adsorbate-free Si(100) with tilted dimers in a p(2×2) arrangement, band of the antisymmetric C-H stretch of CH3 bonded to N (the lower in wavenumber of 2 such; 2 modes per cell) at the reacting site after the step SiMe3(NMe2) → SiMe3* + NMe2*, 1.2 nm² surface cell | DFT (PBEsol) (remark: the product may have lower forms) | harmonic wavenumber (intensity-weighted mean) 2920 cm-1
amorphous SiO2 with 4.1 OH per nm², band of the rock of CH3 bonded to Si (the highest in wavenumber of 3 such; 2 modes per cell) at the reacting site before the step O-H* + O-SiMe2(NMe2)* → (O)2SiMe2* + HNMe2 (earlier: SiMe2(NMe2)2 binds at O-H and loses NMe2 as HNMe2), 1.5 nm² cell | rev-vdW-DF2 (remark: such values missed their lab check in r2SCAN+rVV10; one small patch, and a learned potential made the glass) | harmonic wavenumber (intensity-weighted mean) 823 cm-1
m-hafnia, complex formed by interstitial hydrogen and fluorine substituting for oxygen, charge -2, at a 4-fold site of O, C1 symmetry, local vibrational mode: the 2nd highest of 3 | RPBE at r²SCAN's lattice | harmonic wavenumber 1401 cm-1
β-silicon nitride [P63/m], interstitial hydrogen, charge -1, Cs symmetry, local vibrational mode: the 3rd highest of 3, a bend or wag of H across its bonds to Si and Si | HSE06 at r²SCAN's lattice | harmonic wavenumber 1457 cm-1